First-principles data

a-InGaZnO4 (low density, 4.75 g/cc), Ga atom (bonded to 4 O at 1.81 to 1.89 Å) (the 2nd highest in coupling of 4 such), defect-free, quenched sample 8 / HSE06 on r2SCAN geometries (remark: such values missed their lab check; a learned potential made the glass) / ⁷¹Ga quadrupolar coupling constant C_Q: 13.9 MHz